Computed values

| Compound | Space group | System | Method | Elastic Debye temperature [K] | experiment |
|---|---|---|---|---|---|
| Ga2ZrMg | P4/mmm | - | SOGGA | 423.1 | - |
| CaLa2ZrO6 | R-3 | - | r²SCAN | 430.1 | - |
| Hf2CSb | R-3m | - | PBEsol | 264.8 | - |
| ScGaAl2N4 | P3m1 | - | PBEsol | 652.1 | - |
| Ga5InSb4As2 | P1 | - | PET-OMat-S (machine-learned potential) | 247.2 | - |
| KGaF3 | P-1 | - | vdW-DF2 | 242.2 | - |
| Pd3Mo | I4/mmm | - | PBEsol | 406.5 | - |
| CoAlSi | P21/m | - | HSE03 | 597.3 | - |
| Cs3AgBr2 | I4/mmm | - | PBEsol | 101.5 | - |
| Zn2HgBe3Te6 | P3m1 | - | PBEsol | 236.5 | - |
| SnSiO4 | C222_1 | - | PBEsol | 267.7 | - |
| Zr2PtIrSi2 | Pmn21 | - | PBEsol | 430.3 | - |
| AlB3P2As2 | P3m1 | - | PBEsol | 573.8 | - |
| SiO2 | C2221 | at 2 GPa | r²SCAN | 439.8 | SiO2 (quartz) at ambient pressure: Debye temperature = 567 K (298 K, from elastic constants, from room-temperature elastic data) |
| GePb3C3Sn | Amm2 | - | PBEsol | 232.9 | - |
| CdHgZn2S4 | R3m | - | PBEsol | 246.7 | - |
| InIr2Hf | P4/mmm | - | PBEsol | 300.8 | - |
| PdWTiHf | P4mm | - | PBEsol | 295.3 | - |
| RbK2OCl | P4/mbm | - | r²SCAN | 232.8 | - |
| TaRh2Al | P4/mmm | - | LDA | 430.7 | - |
| Ni2RuW | I4/mmm | - | PBEsol | 437.3 | - |
| GaBa2O3Cl | P4/nmm | - | PBEsol | 322.2 | - |
| Rh2Nb | Cmmm | - | HSE06 | 414.2 | - |
| Ag8La2SrBa | Immm | - | PBEsol | 168.5 | - |
| Cs2AuH5 | I4mm | - | PBEsol | 127.6 | - |
| AlPtPd2 | P4/mmm | - | HSE06 | 305.0 | - |
| SrPbTi2SnO8 | Cm | - | PBEsol | 321.1 | - |
| AlWTi2 | P4/mmm | - | r²SCAN | 414.8 | - |
| Ga2BaSb | P4mm | - | PBEsol | 204.3 | - |
| AlRhIrTa | I-4m2 | - | PBEsol | 346.7 | - |
| MoZn5 | Cmmm | - | PBEsol | 386.5 | - |
| TiAg4S4 | I-42m | - | PBEsol | 201.9 | - |